Ir<sub>3</sub>Mg<sub>2</sub>Zn<sub>3</sub> in Amm2, No. 38; PBEsol; lowest zone-center optical phonon frequency (negative if imaginary): 73.82 cm⁻¹; λ: 0.241; average distance an electron travels between collisions at 300 K: 10.28 nm